DFT results

formula, space group, case, theory, remark, ΔE_sub [eV]
Ag₃CaSr, "Cmcm, no. 63", "Hf atom occupying a Ca lattice site (HfCa), 1 in 6", PET-OMat-S (machine-learned potential), -, 1.61
SrAu4CuGa2, R-3m, "Li substituting for Cu, 1 in 4", SOGGA, doubtful: it includes the strain energy of another functional's geometry, -1.12
As₈Se₃, "R3̄m, no. 166", "S atom occupying a Se lattice site (SSe) (6-fold site), 1 in 12", DFT-LDA, doubtful: it includes the strain energy of another functional's geometry, -0.15
Mg₂RhSr, "R3m, no. 160", "Zn atom occupying a Mg lattice site (ZnMg) (site 1 of 2), 1 in 16", r2SCAN+SOC, -, -0.39
Ga2SiTe, I-42d, "P substituting for Si, 1 in 8", HSE06 hybrid DFT, -, 0.08
MoN, "P31c, no. 159", "Mg atom occupying a Mo lattice site (MgMo) (site 1 of 2), 1 in 24", r2SCAN+SOC, doubtful: it includes the strain energy of another functional's geometry, -0.81
Ag₂MnS₄Sn, "I4̄, no. 82", "Bi atom occupying a Sn lattice site (BiSn), 1 in 4", SevenNet-l3i5 (machine-learned potential), -, 0.65
ordered Ge₂.₅Si₄.₅C, "Pmm2, no. 25", "As atom occupying a Ge lattice site (AsGe) (next to 1 C), 1 in 20", vdW-DF-cx, doubtful: it includes the strain energy of another functional's geometry, 0.56
hexagonal OZr, -, "Ga atom occupying a Zr lattice site (GaZr) (6-fold site), 1 in 18", PET-MAD-S 1.6 (machine-learned potential), -, 3.57
ordered Cd₀.₅Zn₀.₅Se₀.₇₅Te₀.₂₅, "R3m, no. 160", "In atom occupying a Cd lattice site (InCd) (site 1 of 2), 1 in 8", DFT-LDA, doubtful: it includes the strain energy of another functional's geometry, 0.70
CdZn3Se4, Cm, "Mg substituting for Zn (site 1 of 3), 1 in 12", SevenNet-l3i5 (machine-learned potential), -, -1.03
beta-ZrSi, Cmcm, "Pt substituting for Si, 1 in 12", r2SCAN+rVV10, -, -0.04